[r²SCAN+U] AgMnPdO4 (Imma): vibrational free energy at 50 K = 63 meV per atom, vibrational free energy at 100 K = 61 meV per atom, vibrational free energy at 200 K = 51 meV per atom, vibrational free energy at 298 K = 33 meV per atom, vibrational free energy at 600 K = -57 meV per atom, vibrational free energy at 1000 K = -233 meV per atom